Calculated properties

| compound | system | theory | remark | lowest principal value of the elastic dipole (positive if it expands the crystal) (charge -1, Fermi level at the valence band top) [eV] | middle principal value of the elastic dipole (positive if it expands the crystal) (charge -1, Fermi level at the valence band top) [eV] | highest principal value of the elastic dipole (positive if it expands the crystal) (charge -1, Fermi level at the valence band top) [eV] |
|---|---|---|---|---|---|---|
| β-Si3N4 | interstitial hydrogen atom, lowest-energy configuration for each charge state | r²SCAN | not checked against measurements | 2.9 | 5.0 | 12.5 |